First-principles data

WC run on ordered Sc2S0.5Te2.5 (P-1, No. 2), Se at the Te position (site 1 of 3), 1 in every 15 substituted finished: density of states within about 0.4 eV of the Fermi level = 0.267 states/eV per atom
BEEF-vdW run on ordered W0.25Mo0.75Se1.5Te0.5 (Pm, No. 6), neutral antisite W on the Te sublattice (next to 2 Mo and 1 W), pure-element reservoirs, 24-atom supercell (remark: doubtful: it includes the strain energy of another functional's geometry) finished: defect formation energy = 4.61 eV
HSE12 run on lead selenide PbSe2 (Pa-3, No. 205), (110) surface, 10.1 Å thick (remark: doubtful: it includes the strain energy of another functional's geometry) finished: surface energy = 0.30 J/m2
MACE-MPA-0 (machine-learned potential) run on Mg2GeSi2O8 (C2/m, No. 12) (remark: without LO-TO splitting) finished: top optical phonon = 998 cm-1
r2SCAN+SOC run on W-Mo-Pt compound WMo8Pt3 (P2/m, No. 10), neutral antisite Pt on the Mo sublattice (site 5 of 5), pure-element reservoirs, 24-atom supercell (remark: doubtful: it includes the strain energy of another functional's geometry) finished: defect formation energy = -0.74 eV
rMS-RPBEl run on La2PtAl3 (R-3m), neutral Pt vacancy, 24-atom cell finished: density of states within about 0.4 eV of the Fermi level = 0.570 states/eV per atom
r2SCAN+rVV10 run on Ca5Ga2N4 (P21/c), Sc substituting for Ca (site 3 of 3), 1 in 20 finished: substitution energy = -1.88 eV
r2SCAN run on ordered Zr0.75Ti0.25N (P-1, No. 2), P at the N position (next to 1 Ti and 5 Zr), 1 in every 16 substituted finished: density of states within about 0.4 eV of the Fermi level = 0.383 states/eV per atom
PBEsol+D3 run on Li6SnSi2F18 (P3, No. 143) (remark: doubtful: it includes the strain energy of another functional's geometry) finished: energy of mixing from Li2SnF6 and Li2SiF6 in the P321 structure = 2.990 meV/atom
r2SCAN run on magnesium tin telluride MgSn4Te5 (R-3m, No. 166), (11-20) surface, 8.8 Å thick finished: surface energy = 0.19 J/m2
HSE06+D3 run on SbGaSe2Te (Pm, No. 6), atomically thin sheet, 2L finished: cleavage energy = 0.26 J/m2
LDA run on Ti-Mo compound TiMo2 (P-3m1, No. 164), (10-11) surface, 8.9 Å thick finished: density of states within about 0.2 eV of the Fermi level = 1.274 states/eV per atom